1. MgCu2-type SrAl2: the RPA on formation and cohesion (on r²SCAN's orbitals) RPA cohesive energy 2.96 eV per atom, formation energy in the random phase approximation -0.304 eV per atom
2. Al3 Fe1 Sc4 [P4/mmm, No. 123]: the RPA on formation and cohesion (on r²SCAN's orbitals) RPA cohesive energy 4.06 eV per atom, formation energy in the random phase approximation -0.36 eV per atom
3. BaAlBO4 [Cm]: the RPA on formation and cohesion (on r²SCAN's orbitals) RPA cohesive energy 6.06 eV per atom, formation energy in the random phase approximation -3.14 eV per atom
4. ordered Sr0.5Ca0.5P [P-62m, No. 189]: the RPA on formation and cohesion (on r²SCAN's orbitals) RPA cohesive energy 3.66 eV per atom, formation energy in the random phase approximation -1.22 eV per atom